{"formula": "amorphous In-Zn oxide (In:Zn = 2:1)", "case": "In atom (bonded to 6 O; 2.69 Å from the defect) at interstitial H (charge +1; as a hydroxyl; nearest metals In at 2.6 Å, In at 2.7 Å, In at 2.8 Å, In at 2.9 Å and In at 3.0 Å)", "xc": "r²SCAN", "remark": "not checked against measurements; a learned potential made the glass; without the cell's charged background, about 0.2 eV higher per unit of positive charge; with the core hole its sign may differ", "initial-state In 1s binding-energy shift (relative to its element's mean in the defect-free film) [eV]": 0.07, "initial-state In 1s binding-energy shift (relative to the same atom without the defect) [eV]": -0.04}
{"formula": "amorphous multicomponent oxide with In, Ga and Zn cations in a mole ratio of 2:1:1", "case": "In atom (neighbours O at 2.08, 2.11, 2.12, 2.13 and 2.17 Å; nearest metal Zn at 2.96 Å; 2.32 Å from the defect) at an O vacancy (charge +2; the missing O was bonded to 2 In and 1 Ga; nearest metals In at 2.0 Å, In at 2.3 Å, Ga at 2.5 Å, In at 3.1 Å and In at 3.4 Å)", "xc": "r²SCAN", "remark": "not checked against measurements; a learned potential made the glass; includes a lasting rearrangement of the glass; without the cell's charged background, about 0.2 eV higher per unit of positive charge; with the core hole its sign may differ", "initial-state In 1s binding-energy shift (relative to its element's mean in the defect-free film) [eV]": 0.20, "initial-state In 1s binding-energy shift (relative to the same atom without the defect) [eV]": 0.71}
{"formula": "amorphous multicomponent oxide with In, Ga and Zn cations in a mole ratio of 2:3:1", "case": "In atom (bonded to 6 O; 2.48 Å from the defect) at interstitial H (charge +1; as a hydroxyl; nearest metals Ga at 2.4 Å, In at 2.5 Å, Ga at 2.5 Å, Ga at 2.8 Å and Ga at 3.0 Å)", "xc": "r²SCAN", "remark": "not checked against measurements; a learned potential made the glass; includes a lasting rearrangement of the glass; without the cell's charged background, about 0.2 eV higher per unit of positive charge; with the core hole its sign may differ", "initial-state In 1s binding-energy shift (relative to its element's mean in the defect-free film) [eV]": 0.45, "initial-state In 1s binding-energy shift (relative to the same atom without the defect) [eV]": 0.33}
{"formula": "amorphous In-Ga-Zn oxide (In:Ga:Zn = 10:1:1)", "case": "In atom (bonded to 5 O; to 6 O without the defect; 2.79 Å from the defect) at an O vacancy with one H 2.1 Å away (charge -1; as H on metal; the missing O was bonded to 3 In and 1 Zn; the metals nearest to the vacant site are In at 1.6 Å, In at 1.8 Å, Zn at 2.4 Å, In at 2.8 Å and In at 3.5 Å)", "xc": "r²SCAN", "remark": "not checked against measurements; a learned potential made the glass; it may ionize in a larger cell; metals trap two of the electrons, and in HSE06 such forms are almost never as stable as charge +1; without the cell's charged background, about 0.2 eV higher per unit of positive charge; with the core hole its sign may differ", "initial-state In 1s binding-energy shift (relative to its element's mean in the defect-free film) [eV]": -0.01, "initial-state In 1s binding-energy shift (relative to the same atom without the defect) [eV]": 0.15}
{"formula": "amorphous multicomponent oxide with In, Ga and Zn cations in a mole ratio of 1:1:4", "case": "In atom (bonded to 6 O; to 5 O without the defect; 3.09 Å from the defect) at an O vacancy (charge +2; the missing O was bonded to 1 Ga and 3 Zn; nearest metals Ga at 1.8 Å, Zn at 2.0 Å, Zn at 2.3 Å, Zn at 2.5 Å and Ga at 2.9 Å)", "xc": "r²SCAN", "remark": "not checked against measurements; a learned potential made the glass; without the cell's charged background, about 0.2 eV higher per unit of positive charge; with the core hole its sign may differ", "initial-state In 1s binding-energy shift (relative to its element's mean in the defect-free film) [eV]": -0.18, "initial-state In 1s binding-energy shift (relative to the same atom without the defect) [eV]": -0.11}
{"formula": "amorphous InGaZnO4 of low density (5.53 g/cm³)", "case": "In atom (bonded to 5 O; 3.21 Å from the defect) at an O vacancy holding one H (charge -1; as H on metal; the missing O was bonded to 1 Ga and 2 Zn; nearest metals Zn at 1.2 Å, Zn at 1.8 Å, Ga at 1.9 Å, Zn at 3.3 Å and Ga at 3.8 Å)", "xc": "r²SCAN", "remark": "not checked against measurements; a learned potential made the glass; it may ionize in a larger cell; metals trap two of the electrons, and in HSE06 such forms are almost never as stable as charge +1; without the cell's charged background, about 0.2 eV higher per unit of positive charge; with the core hole its sign may differ", "initial-state In 1s binding-energy shift (relative to its element's mean in the defect-free film) [eV]": -0.19, "initial-state In 1s binding-energy shift (relative to the same atom without the defect) [eV]": -0.10}
{"formula": "non-crystalline In-Zn oxide of metal composition In:Zn = 5:1", "case": "In atom (bonded to 6 O; 3.25 Å from the defect) at an O vacancy holding one H (charge +1; as H on metal; the missing O was bonded to 4 In; nearest metals In at 2.0 Å, In at 2.4 Å, In at 2.5 Å, In at 2.7 Å and Zn at 3.1 Å)", "xc": "r²SCAN", "remark": "not checked against measurements; a learned potential made the glass; without the cell's charged background, about 0.2 eV higher per unit of positive charge; with the core hole its sign may differ", "initial-state In 1s binding-energy shift (relative to its element's mean in the defect-free film) [eV]": 0.67, "initial-state In 1s binding-energy shift (relative to the same atom without the defect) [eV]": 0.10}
{"formula": "amorphous multicomponent oxide with In, Ga and Zn cations in a mole ratio of 3:2:1", "case": "In atom (with a share of the trapped electrons; neighbours O at 2.18, 2.21, 2.23 and 2.32 Å; nearest metal In at 3.19 Å; 1.69 Å from the defect) at an O vacancy (charge 0; the missing O was bonded to 3 In; nearest metals In at 1.7 Å, In at 2.0 Å, In at 2.3 Å, Ga at 3.0 Å and Ga at 3.5 Å)", "xc": "r²SCAN", "remark": "not checked against measurements; a learned potential made the glass; with the core hole its sign may differ", "initial-state In 1s binding-energy shift (relative to its element's mean in the defect-free film) [eV]": 0.30, "initial-state In 1s binding-energy shift (relative to the same atom without the defect) [eV]": 0.33}
{"formula": "amorphous multicomponent oxide with In, Ga and Zn cations in a mole ratio of 1:2:1", "case": "In atom (with a share of the trapped electrons; neighbours O at 2.10, 2.12, 2.26 and 2.57 Å; nearest metal Ga at 2.72 Å; 1.48 Å from the defect) at an O vacancy with one H 3.3 Å away (charge -1; as H on metal; the missing O was bonded to 2 Ga and 1 Zn; the metals nearest to the vacant site are In at 1.5 Å, Ga at 1.8 Å, Zn at 2.1 Å, In at 3.2 Å and Ga at 3.3 Å)", "xc": "r²SCAN", "remark": "not checked against measurements; a learned potential made the glass; metals trap two of the electrons, and in HSE06 such forms are almost never as stable as charge +1; without the cell's charged background, about 0.2 eV higher per unit of positive charge; with the core hole its sign may differ", "initial-state In 1s binding-energy shift (relative to its element's mean in the defect-free film) [eV]": -0.01, "initial-state In 1s binding-energy shift (relative to the same atom without the defect) [eV]": 0.40}
{"formula": "amorphous multicomponent oxide with In, Ga and Zn cations in a mole ratio of 2:1:3", "case": "In atom (neighbours O at 2.06, 2.08, 2.16, 2.25 and 2.40 Å; nearest metal Zn at 3.23 Å; 2.36 Å from the defect) at interstitial H (charge +1; as a hydroxyl; nearest metals In at 2.4 Å, Zn at 2.4 Å, Zn at 2.5 Å, Zn at 2.6 Å and Zn at 2.7 Å)", "xc": "r²SCAN", "remark": "not checked against measurements; a learned potential made the glass; without the cell's charged background, about 0.2 eV higher per unit of positive charge; with the core hole its sign may differ", "initial-state In 1s binding-energy shift (relative to its element's mean in the defect-free film) [eV]": 0.67, "initial-state In 1s binding-energy shift (relative to the same atom without the defect) [eV]": 0.38}
{"formula": "non-crystalline In-Zn oxide of metal composition In:Zn = 1:1", "case": "In atom (bonded to 5 O; to 6 O without the defect; 3.52 Å from the defect) at interstitial H (charge -1; as a hydroxyl; nearest metals Zn at 2.5 Å, In at 2.6 Å, In at 2.8 Å, Zn at 2.8 Å and In at 3.5 Å)", "xc": "r²SCAN", "remark": "not checked against measurements; a learned potential made the glass; it may ionize in a larger cell; metals trap two of the electrons, and in HSE06 such forms are almost never as stable as charge +1; includes a lasting rearrangement of the glass; without the cell's charged background, about 0.2 eV higher per unit of positive charge; with the core hole its sign may differ", "initial-state In 1s binding-energy shift (relative to its element's mean in the defect-free film) [eV]": 0.20, "initial-state In 1s binding-energy shift (relative to the same atom without the defect) [eV]": 0.07}
{"formula": "amorphous multicomponent oxide with In, Ga and Zn cations in a mole ratio of 4:2:3", "case": "In atom (bonded to 5 O; 3.53 Å from the defect) at an O vacancy holding one H (charge -1; as H on metal; the missing O was bonded to 1 In, 1 Ga and 1 Zn; nearest metals Ga at 1.8 Å, Zn at 2.5 Å, In at 2.6 Å, Zn at 3.0 Å and In at 3.5 Å)", "xc": "r²SCAN", "remark": "not checked against measurements; a learned potential made the glass; it may ionize in a larger cell; metals trap two of the electrons, and in HSE06 such forms are almost never as stable as charge +1; without the cell's charged background, about 0.2 eV higher per unit of positive charge; with the core hole its sign may differ", "initial-state In 1s binding-energy shift (relative to its element's mean in the defect-free film) [eV]": -0.01, "initial-state In 1s binding-energy shift (relative to the same atom without the defect) [eV]": 0.10}
{"formula": "amorphous multicomponent oxide with In, Ga and Zn cations in a mole ratio of 3:1:1", "case": "In atom (bonded to 6 O; 3.67 Å from the defect) (the higher in shift of 2 such) at an O vacancy with one H 2.7 Å away (charge -1; as H on metal; the missing O was bonded to 2 In and 1 Ga; the metals nearest to the vacant site are In at 1.5 Å, Ga at 1.7 Å, In at 2.9 Å, Zn at 3.2 Å and In at 3.3 Å)", "xc": "r²SCAN", "remark": "not checked against measurements; a learned potential made the glass; metals trap two of the electrons, and in HSE06 such forms are almost never as stable as charge +1; includes a lasting rearrangement of the glass; without the cell's charged background, about 0.2 eV higher per unit of positive charge; with the core hole its sign may differ", "initial-state In 1s binding-energy shift (relative to its element's mean in the defect-free film) [eV]": -0.53, "initial-state In 1s binding-energy shift (relative to the same atom without the defect) [eV]": -0.30}
{"formula": "non-crystalline In-Ga oxide of metal composition In:Ga = 3:1", "case": "In atom (bonded to 5 O and 1 H; to 5 O without the defect; 2.38 Å from the defect) at two interstitial H from a split H2 (charge 0; as one H on metal and a hydroxyl; the metals nearest to either H are In at 1.9 Å, In at 2.4 Å, Ga at 2.4 Å, In at 2.5 Å and In at 2.9 Å)", "xc": "r²SCAN", "remark": "not checked against measurements; a learned potential made the glass; with the core hole its sign may differ", "initial-state In 1s binding-energy shift (relative to its element's mean in the defect-free film) [eV]": 0.47, "initial-state In 1s binding-energy shift (relative to the same atom without the defect) [eV]": 0.11}
{"formula": "amorphous multicomponent oxide with In, Ga and Zn cations in a mole ratio of 1:3:2", "case": "In atom (with a share of the trapped electrons; neighbours O at 2.15, 2.20, 2.31 and 2.61 Å; nearest metal In at 2.87 Å; 5.34 Å from the defect) at interstitial H (charge -1; as a hydroxyl; nearest metals Ga at 2.4 Å, Zn at 2.5 Å, In at 2.6 Å, Zn at 2.8 Å and Zn at 2.8 Å)", "xc": "r²SCAN", "remark": "not checked against measurements; a learned potential made the glass; metals trap two of the electrons, and in HSE06 such forms are almost never as stable as charge +1; without the cell's charged background, about 0.2 eV higher per unit of positive charge; with the core hole its sign may differ", "initial-state In 1s binding-energy shift (relative to its element's mean in the defect-free film) [eV]": 0.55, "initial-state In 1s binding-energy shift (relative to the same atom without the defect) [eV]": 0.64}
{"formula": "amorphous In-Ga-Zn oxide (In:Ga:Zn = 2:1:2)", "case": "In atom (bonded to 6 O; to 5 O without the defect; 2.73 Å from the defect) at an O vacancy holding one H (charge +1; as H on metal; the missing O was bonded to 2 In and 1 Zn; nearest metals In at 2.1 Å, Zn at 2.5 Å, Zn at 2.6 Å, In at 2.7 Å and Zn at 3.2 Å)", "xc": "r²SCAN", "remark": "not checked against measurements; a learned potential made the glass; without the cell's charged background, about 0.2 eV higher per unit of positive charge; with the core hole its sign may differ", "initial-state In 1s binding-energy shift (relative to its element's mean in the defect-free film) [eV]": 0.37, "initial-state In 1s binding-energy shift (relative to the same atom without the defect) [eV]": 0.07}